Calculated properties

At the r2SCAN+U level, Pr2NiZrO6 (P2_1/c, No. 14) shows a density of 6.73 g/cm³ and an energy above competing phases of 8 meV/atom.
According to GGA-PBE, titanium trichloride (Pnnm, No. 58) has a density of 2.69 g/cm³, an energy above competing phases of 91 meV/atom, a cohesive energy of 3.98 eV/atom and a states at Fermi level of 0.56 per eV per atom. When TiCl3 (phase not stated) is measured, the density is 2.66 g/cm³ (298 K, printed as relative density) and the cohesive energy is 3.93 eV per atom (heats of formation).
According to r2SCAN+rVV10, ytterbium oxychloride (Pmmn, No. 59) has a density of 6.01 g/cm³, an energy above competing phases of 77 meV/atom and a cohesive energy of 5.21 eV/atom.
At the r²SCAN level, Th3NiIr2 (Cmcm, No. 63) (no spin) shows a density of 13.71 g/cm³, a cohesive energy of 6.98 eV/atom and a states at Fermi level of 0.563 per eV per atom.
According to r2SCAN+rVV10, Li5BiS4 (P2_1/m, No. 11) has a density of 3.36 g/cm³ and a cohesive energy of 3.52 eV/atom.
At the r²SCAN level, K2NaSbS3 (Cc, No. 9) shows a density of 2.68 g/cm³, an energy above competing phases of 33 meV/atom and a cohesive energy of 3.12 eV/atom.
At the r2SCAN+rVV10 level, CsMgFeS3 (Cmcm) shows a density of 3.47 g/cm³ and a cohesive energy of 4.01 eV/atom.
At the r2SCAN+rVV10 level, YCuTe2 (P3m1) shows a density of 6.10 g/cm³, an energy above competing phases of 24 meV/atom and a cohesive energy of 4.42 eV/atom.
According to GGA-PBE, NaAlSn5 (P1) has a density of 4.63 g/cm³, an energy above competing phases of 13 meV/atom and a cohesive energy of 2.96 eV/atom.
According to r²SCAN, dicalcium ruthenate (Cmce, No. 64) has a density of 4.68 g/cm³, an energy above competing phases of 29 meV/atom, a cohesive energy of 5.49 eV/atom and a states at Fermi level of 0.18 per eV per atom.
At the r²SCAN level, EuBe3Al2O7 (Cm) shows a density of 4.70 g/cm³, an energy above competing phases of 61 meV/atom and a cohesive energy of 6.21 eV/atom.
At the r²SCAN level, MnCrSe2Br (Pnma, No. 62) shows a density of 5.11 g/cm³, a cohesive energy of 3.49 eV/atom and a states at Fermi level of 0.242 per eV per atom.